amorphous SiO2 slab bearing 4.1 OH per square nanometer of surface, band of the Si-O stretch of OH bonded to Si (mixed with the motion of the slab's own bonds; the lower in wavenumber of 2 such; one mode per cell) at the reacting site before the step O-H* + SiCl4 → O-SiCl3* + HCl, A_cell = 1.5 nm²; GGA-PBEsol (remark: such values missed their lab check in r2SCAN+rVV10; one small patch, and a learned potential made the glass; less sure, as it couples to atoms that were held); harmonic frequency 899 cm^-1
otherwise H-covered 3C-SiC(001)-2×1, band of the bend of SiH bonded to two C and Si (the higher in wavenumber of 2 such; one mode per cell) at the reacting site before the step C2H2(g) → C2H2* (at the two atoms of one dimer (bare Si and bare Si)), A_cell = 1.5 nm²; r²SCAN+rVV10 (remark: less sure, as it couples to atoms that were held); harmonic frequency 735 cm^-1; vibrational wavenumber in the harmonic approximation with hydrogen exchanged for deuterium 554 cm^-1
Si, pair made of a substitutional C impurity and the H interstitial, charge -1, C3v symmetry, local vibrational mode: the 3rd highest of 4, 2-fold degenerate; RPBE at r²SCAN's lattice; vibrational wavenumber in the harmonic approximation using a cell with 64 sites and a single k point 663 cm^-1
monoclinic HfO2 (P21/c), Zr on Hf's site next to interstitial N, charge +1, C1 symmetry, local vibrational mode: the only one; r²SCAN (remark: its lab check passed, but had no case like this); harmonic vibrational frequency 878 cm^-1; ν̃_harm (¹⁴N → ¹⁵N at the defect's N) 864 cm^-1; harmonic vibrational frequency with ¹⁸O substituted for ¹⁶O at an O site 1.46 Å from the defect N atom 863 cm^-1
α-Al2O3(0001) (hydroxylated, bridging OH: 15.3 nm⁻²), band of the bend of CH bonded to two C (mixed with the C-C stretch of CH bonded to two C; bend of OH bonded to two Al and Hf; the 2nd highest in wavenumber of 7 such; one mode per cell) at the reacting site after the step O-H* + Hf(MeCp)2Me(OMe) → O-Hf(MeCp)2(OMe)* + CH4, A_cell = 1.4 nm²; rev-vdW-DF2 (remark: such values missed their lab check in r2SCAN+rVV10; the product may have lower forms); harmonic frequency 1114 cm^-1
β-Si3N4(0001) with 6.0 Si-H and 6.0 NH per nm², band of the bend of SiH bonded to three N (mixed with the antisymmetric Si-N stretch of NH bonded to two Si; the higher in wavenumber of 2 such; 3 modes per cell), A_cell = 1.5 nm²; r²SCAN+rVV10 (remark: such values missed their lab check in r2SCAN+rVV10; less sure, as it couples to atoms that were held); harmonic vibrational frequency (intensity-weighted average) 933 cm^-1; vibrational wavenumber in the harmonic approximation with hydrogen exchanged for deuterium 720 cm^-1
monoclinic InGaZnO4 (P2/m, No. 10), pair made of N incorporated on the O sublattice and an In vacancy, Ga and Zn ordered in rows, charge +4, C1 symmetry, local vibrational mode: the 5th highest of 5, mostly of atoms other than the defect's N; r²SCAN (remark: its lab check passed, but had no case like this; the structure may be metastable in r2SCAN; may lie within the host's longitudinal optical band); harmonic vibrational frequency 730 cm^-1; ν̃_harm (¹⁴N → ¹⁵N at the defect's N) 728 cm^-1
monoclinic HfZrO4 (Pc, No. 7), pair made of C incorporated on the O sublattice and Mg incorporated on the Hf sublattice, polar orthorhombic phase, Hf and Zr in alternate (001) planes, charge +2, at a 3-fold site of O, C1 symmetry, local vibrational mode: the 2nd highest of 3, mainly a stretch of O-C; RPBE at r²SCAN's lattice (remark: its lab check passed, but had no case like this); harmonic vibrational frequency 1161 cm^-1
hydroxylated bixbyite In2O3(111), with 3.4 bridging OH per nm², band of the bend of OH bonded to two In (one mode per cell) at the reacting site before the step O-H* + MoO2Cl2 → O-MoO2Cl* + HCl, 1.8 nm² cell; r²SCAN+rVV10 (remark: such values missed their lab check in r2SCAN+rVV10); harmonic frequency 757 cm^-1; vibrational wavenumber in the harmonic approximation with hydrogen exchanged for deuterium 567 cm^-1
Ge(110) slab with H atoms on the remaining surface sites, gain peak (mostly the Ge-H stretch of GeH bonded to three Ge) in the infrared difference spectrum (after less before, reacting groups only, field normal to the surface, 20 cm-1 line width) of the step SiH3* → SiH* + H2(g) (at two bonded surface atoms (Ge-SiH3 and Ge-H)), A_cell = 1.4 nm²; r²SCAN+rVV10 (remark: the product may have lower forms); harmonic frequency 2088 cm^-1
beta-Ga2O3 (C2/m, No. 12), pair made of C incorporated on the O sublattice and the H interstitial, charge -1, at a 3-fold site of O, Cs symmetry, local vibrational mode: the 3rd highest of 4, a bend or wag of H across its bond to C; HSE06 at r²SCAN's lattice; harmonic vibrational frequency 882 cm^-1
gaseous MgBr2, name: magnesium dibromide; ωB97X-D3(BJ); harmonic wavenumber of normal mode 1 of 4 in order of increasing frequency 94 cm^-1; harmonic wavenumber of normal mode 2 of 4 in order of increasing frequency 97 cm^-1; harmonic wavenumber of normal mode 3 of 4 in order of increasing frequency 204 cm^-1; harmonic wavenumber of normal mode 4 of 4 in order of increasing frequency 544 cm^-1
gaseous TiOBr⁻, triplet, anion of: bromooxotitanium; ωB97X-D3(BJ); harmonic wavenumber of normal mode 1 of 3 in order of increasing frequency 126 cm^-1; harmonic wavenumber of normal mode 2 of 3 in order of increasing frequency 256 cm^-1; harmonic wavenumber of normal mode 3 of 3 in order of increasing frequency 979 cm^-1
wurtzite GaN (P63mc), Cd on Ga's site next to interstitial H, charge 0, Cs symmetry, local vibrational mode: the 3rd highest of 4, a bend or wag of H across its bond to N; PBEsol at r²SCAN's lattice; harmonic vibrational frequency 944 cm^-1
gaseous MoO2H, name: hydridodioxomolybdenum; ωB97X-D3(BJ); harmonic wavenumber of normal mode 1 of 6 in order of increasing frequency 338 cm^-1; harmonic wavenumber of normal mode 2 of 6 in order of increasing frequency 466 cm^-1; harmonic wavenumber of normal mode 3 of 6 in order of increasing frequency 663 cm^-1; harmonic wavenumber of normal mode 4 of 6 in order of increasing frequency 1032 cm^-1; harmonic wavenumber of normal mode 5 of 6 in order of increasing frequency 1089 cm^-1; harmonic wavenumber of normal mode 6 of 6 in order of increasing frequency 1944 cm^-1
tungstenite (WS2) (P6_3/mmc, No. 194), H interstitial, 2H polytype, at the measured lattice, charge 0, Cs symmetry, local vibrational mode: the 2nd highest of 4, a bend or wag of H across its bond to S; RPBE; harmonic vibrational frequency 607 cm^-1
monoclinic ZrO2, H interstitial, charge +1, C1 symmetry, local vibrational mode: the highest of 2, mainly a stretch of O-H; PBEsol at r²SCAN's lattice; harmonic vibrational frequency 3282 cm^-1